Simulation summary

TASK predicts that an interface-adjacent H interstitial in the Al₂O₃/Al₀.₂₅Ga₀.₇₅N(0001) heterostructure (5.0 Å into the Al0.25Ga0.75N from interface 2, the N face, (000-1), of Al0.25Ga0.75N against Al2O3, bonded to 1 N at charge +1, bonded to 1 Al + 2 Ga at charge -1) (remark: one site in one model; shallow levels aren't counted) has an equilibrium trap charge state with the Fermi level at Ev of Al₀.₂₅Ga₀.₇₅N of 1 e and a thermodynamically stable charge state at EF = E_CBM in Al₀.₂₅Ga₀.₇₅N of -1 e.